Calculated properties

Crystal, Case, Theory, Remark, Result
"freestanding (110)-oriented ZrO2 thin film 3 cation layers thick, cut from the ferroelectric orthorhombic Pca2_1 phase", "polar c axis, bare surfaces", LDA on r2SCAN+rVV10 geometries, "not checked against measurements; the film left that phase as it relaxed, and what it became depends on the search", "excess energy per surface area (mean of both faces, relative to the crystal) 1.723 J/m²; energy relative to the bulk monoclinic (P21/c) phase 1372.5 meV per cation; magnitude of the difference between its faces' vacuum levels 0.00 eV"
a free-standing (001) film of 6 cation layers cut from polar orthorhombic (Pca21) Hf0.5Zr0.5O2, "polar axis c, Hf and Zr in alternate planes, at +3% biaxial strain, with 1 × (OH⁻ added on the positive face and H⁺ added on the negative face) per 28 Å² cell", r2SCAN on r2SCAN+rVV10 geometries, not checked against measurements; includes the effect of the field from its faces' net charge, "excess energy per surface area (mean of both faces, relative to the equally strained crystal and free H2O at 0 K) 1.239 J/m²; energy relative to the bulk monoclinic (P21/c) phase without strain and free H2O at 0 K 483.4 meV per cation"
"freestanding HfO2 membrane with (201) faces and 3 cation layers, derived from the antipolar orthorhombic Pbca polymorph", "bare slab, Miller indices for a 10.0 × 5.2 × 5.0 Å cell", HSE06 on r2SCAN+rVV10 geometries, "not checked against measurements; the film left that phase as it relaxed, and what it became depends on the search", "excess energy per surface area (mean of both faces, relative to the crystal) 1.383 J/m²; energy relative to the bulk monoclinic (P21/c) phase 1122.2 meV per cation; magnitude of the difference between its faces' vacuum levels 0.00 eV"